DFT results

Within r2SCAN+rVV10, the reaction PH3(g) → PH2* + H* (dissociative adsorption) at the two atoms of one dimer (bare Si and bare Si) on bare Si(001)-(2×1) surface, biaxial strain +3.0% (2.51 nm² supercell) (remark: not checked against measurements) is found to have an adsorption energy prior to reaction, negative for binding of -1.29 eV and an E_rxn (product vs. separated reactants) of -2.45 eV. An O atom (bonded to 2 In and 1 Ga; 3.60 Å from the defect) at interstitial H (charge +1; as a hydroxyl; nearest metals Zn at 2.3 Å, Ga at 2.4 Å, Zn at 2.8 Å, In at 3.0 Å and Ga at 3.1 Å) in amorphous-phase InGaZnO₄ was studied in HSE06 on r2SCAN geometries (remark: such values missed their lab check; a learned potential made the glass; the structure isn't a minimum in HSE06; includes a lasting rearrangement of the glass), where its C_Q (e²qQ/h) of ¹⁷O equals 4.23 MHz. Within HSE06 on r2SCAN geometries, an In atom (neighbours O at 2.06, 2.09, 2.11, 2.11 and 2.29 Å; nearest metal Zn at 3.10 Å; 2.42 Å from the defect) at an O vacancy (charge +1; the missing O was bonded to 3 In; nearest metals In at 2.2 Å, In at 2.2 Å, In at 2.4 Å, Zn at 3.2 Å and Zn at 3.4 Å) in amorphous In-Zn oxide (In:Zn = 1:1) (remark: a learned potential made the glass; it may ionize in a larger cell; this form is never the stable one in HSE06) is found to have a spin-up minus spin-down s-electron count in the atomic PAW sphere of 0.006 electrons, an atomic p spin population (PAW sphere) of 0.003 electrons and a spin-up minus spin-down d occupation in the atom's PAW sphere of 0.002 electrons. the gas-phase reaction Al(CH3CH(CH2)CH3)2(Me-amd) → Al(CH3NC(CH2)NCH3)(CH3CH(CH2)CH3) + CH3CH(CH3)CH3 (Me-amd: N,N'-dimethylacetamidinate) was studied in ωB97M-V//PBE0-D3(BJ) (remark: not checked against measurements), where its ΔrH(298 K) equals 132.0 kJ/mol. interstitial H near the interface of SiO2 on Si(111) (2.0 Å into the amorphous SiO2 from interface 2, bonded to 1 O at charge +1, bonded to 1 H at charge -1) was studied in HSE06 (remark: one site in one model; the defect moves or rebonds away from this site; this method missed its lab check), where its spacing of the (q/q−1) and (q+1/q) charge transition levels, U_eff = ε(q/q−1) − ε(q+1/q), at q = 0 equals 0.15 eV. The removal of one surface atom as RuO4(g) on initially clean Ru(101̄0) after adsorption of 13.1 O atoms per nm² (0.92 nm² supercell) was studied in RPBE//r2SCAN+rVV10 (remark: not checked against measurements; an upper bound; r2SCAN+rVV10's magnetism here may be an artefact), where its ΔE_removal at the most favorable site found, with any ligands drawn from the surface equals 3.49 eV. TiF₄* dissociation into TiF₃* and F* on Si-terminated C54 TiSi₂(111) with 8.8 Si adatoms per nm² (supercell area of 1.36 nm²) was studied in r2SCAN+rVV10//rev-vdW-DF2 (remark: this method puts whole depositions too far uphill), where its reaction energy with each species adsorbed separately equals -0.17 eV. Pyrrole adsorbed on a-SiO₂ with an OH site density of 4.1 sites/nm² (surface cell area 1.45 nm²) was studied in transition-state theory on ωB97M-V//r2SCAN+rVV10 (remark: not checked against measurements; one patch of a glass that a learned potential made; the reference surface relaxed to a lower form; the slab has a lower form), where its activation energy of non-dissociative desorption at 250 °C (Arrhenius) equals 0.78 eV, its log10[k_des,mol (s⁻¹)] at 150 °C equals 6.9, its log10[k_des,mol (s⁻¹)] at 250 °C equals 8.7, its log10[k_des,mol (s⁻¹)] at 350 °C equals 9.9 and its log10[k_des,mol (s⁻¹)] at 450 °C equals 10.7. the elementary step N₂* → 2N* on the Mo(111) surface was studied in harmonic transition-state theory on rev-vdW-DF2 (remark: this method missed its lab check on barriers), where its log10 kf(200 °C) in s⁻¹ equals 11.6, its log10 kf(300 °C) in s⁻¹ equals 11.9, its log10 kf(400 °C) in s⁻¹ equals 12.0, its log10 of the site-normalized backward rate constant in s⁻¹ at unit coverages, 300 °C equals -3.4 and its common logarithm of the reaction probability per molecule striking the surface from the gas at 300 °C equals 0.0. Within r2SCAN, a Si dangling bond (backed by three C) near the interface of nitrided SiO2 on the polar faces of 4H-SiC (0.7 Å into the 4H-SiC from interface 1, the Si face, (0001), of 4H-SiC against nitrided SiO2) (remark: one site in one model; shallow levels aren't counted) is found to have a stable charge state q at EF = EV (4H-SiC) of 1 e and a defect charge state with the Fermi level at the conduction band edge of 4H-SiC of -1 e. single Ga atom on freestanding h-BN monolayer with a 21.8° tilt grain boundary of pentagon-heptagon (5-7) pairs containing B-B bonds (landing site when arriving from above) was studied in r2SCAN+rVV10 (remark: this method missed its lab check), where its Δz from the sheet mid-plane (positive upward) equals 2.36 Å. Ta(CH₃)₂NCl₂* → Ta(CH₃)₂Cl₂* + N* on ε-TaN(101̄1) (N-terminated) was studied in optB88-vdW//rev-vdW-DF2 (remark: this method puts whole depositions too far uphill), where its reaction energy with each species adsorbed separately equals 0.42 eV. Within PBEsol on r2SCAN geometries, Cu on Ta's site in Ta2AlC (space group P63/mmc) (remark: not checked against measurements) is found to have a solution energy of Cu relative to bulk Cu and bulk Ta of 2.80 eV. The reaction C3H9OSi* + H2O → C3H10OSi + OH* at a full inhibitor layer of hexamethyldisilazane (bound by SiMe3(NHSiMe3) + H* → SiC3H9* + SiC3H11N; 2.5 per nm²) on a-HfO₂ with an OH site density of 6.7 sites/nm² (surface cell area 1.19 nm²) was studied in HSE06-D3(BJ)//r2SCAN+rVV10 (remark: r2SCAN+rVV10 missed its lab check on layers' densities and losses; one patch of a glass that a learned potential made), where its surface reaction barrier starting from the adsorbed state equals 1.09 eV, its ETS relative to the separated reactants equals 0.20 eV, its E(adsorbed products) − E(separated reactants) equals -0.12 eV, its ΔE, separated reactants → separated products equals 0.62 eV and its energy required to desorb the gaseous product equals 0.74 eV. Within RPBE, Ru substituting for Al at the coincidence interface of RuAl(110) with Ta-terminated WC-type TaN(0001) (one antisite atom per 1.51 nm², matched at 6:10 surface cells, rotated by 24.7°, TaN strained by 1.6% and -0.5%) (remark: the same calculation in r2SCAN missed its lab check; an idealized interface, with no sites tried inside the TaN; the conductor would break within itself first) is found to have a Rice–Wang change in the work of separation per antisite atom on the RuAl fracture surface (negative if embrittling) of 0.79 eV. Within r2SCAN-D4//ωB97X-D3(BJ), the ligand-exchange pathway from AlF₃ + AlI₃ to AlF₂I + AlFI₂ in the gas phase (remark: not checked against measurements) is found to have a ΔrH(298 K) of 0.4 kJ/mol. An ordered monolayer of the carboxylic acid C12H24O3 (R-COOH → RCOO* + ½ H2, R = 11-hydroxyundecyl) on bare (110)-oriented tungsten surface (areal density 4.72 nm⁻², 1-molecule supercell) was studied in optB88-vdW on rev-vdW-DF2 geometries (remark: not checked against measurements; noisy by about 0.05 eV), where its WF of the uncoated surface equals 5.07 eV. Within rev-vdW-DF2//r2SCAN+rVV10, the reaction RuO4 → RuO4* (between the inhibitors) at a full inhibitor layer of benzenethiol (bound by PhSH → C6H5S* + ½ H2; 5.4 per nm²), less one molecule per cell, on bare Cu(111) (1.48 nm² cell) (remark: not checked against measurements; the adsorbed precursor is ionized, so this holds only at about one per cell; the inhibitors move aside, over an unknown barrier; the top may be a constrained point on the way into the layer) is found to have a surface reaction barrier starting from the adsorbed state of 0.93 eV. L12 ScGa₃ was studied in r2SCAN + spin-orbit coupling (remark: not checked against measurements), where its SF, summed over both spins equals 33.0 Å⁻², its vF (Fermi-surface average) equals 9.47 ×10⁵ m/s and its DOS at EF equals 0.431 states/(eV atom). the gas-phase DEA channel IrH(CO)₂ + e⁻ → IrH(CO)⁻ + CO was studied in ωB97M-V//ωB97X-D3(BJ) (remark: not checked against measurements; includes a large, rough spin-orbit shift), where its thermochemical threshold Eth(0 K) equals -0.10 eV. Within r2SCAN, interstitial H in monoclinic ZrO2 (space group P21/c) (charge -1) is found to have a Bader charge on a single O atom at 4.0 Å from the defect centre of -1.30 e, a Bader charge on a single Zr atom at 4.1 Å from the defect centre of 2.66 e and a Bader charge on a single Zr atom at 4.2 Å from the defect centre of 2.65 e. Within LAK on r2SCAN geometries, an O atom (bonded to 4 In at 2.14 to 2.23 Å) in amorphous In-Ga-Zn oxide (In:Ga:Zn = 10:1:1) (defect-free, quenched sample 4) (remark: such values missed their lab check; a learned potential made the glass) is found to have a C_Q (e²qQ/h) of ¹⁷O of 1.21 MHz. the gas-phase reaction La(OSiMe3)3 → La(OSiMe3)2 + OSiMe3 was studied in PBE0-D3(BJ) (remark: not checked against measurements), where its bond dissociation enthalpy at 298 K equals 513.4 kJ/mol and its reaction entropy at 298 K and 1 bar equals 195 J/(mol K). The reaction Mn* + 2 Cl* → Mn vacancy + MnCl2(g) at a top Mn atom (originally bonded to 5 Cl) on MnCl₂(101̄4) facet (1.58 nm² supercell) was studied in HSE06-D3(BJ)//r2SCAN+rVV10 (remark: not checked against measurements), where its energy change on desorption of the etch product equals 3.01 eV.